With r²SCAN, we obtain for a neutral vacancy on the Ge sublattice (VGe) (10-fold site) in MoGeSi (Pmn2<sub>1</sub>, No. 31) (24-atom supercell) a density of states within about 0.4 eV of the Fermi level of 0.354 states/eV per atom.

Calculations on As substituting for Se (next to 3 Zr) in ZrMoSe2Te2 (P3m1) (1 in 8) with rev-vdW-DF2 yield a substitution energy of 1.57 eV.

With PBE, we obtain for a substitutional Sb impurity at the Sn site (SbSn) in CaSnF<sub>6</sub> (R-3, No. 148) (1 in every 4 substituted) a net spin moment of the cell of 1 μB and a largest spin moment on one atom of 0.314 μB.

Calculations on a two-dimensional crystal of ordered In<sub>0.5</sub>Ga<sub>0.5</sub>S (R3m, No. 160) (1L nanosheet) with LDA yield an electron effective mass of 0.20 m_e.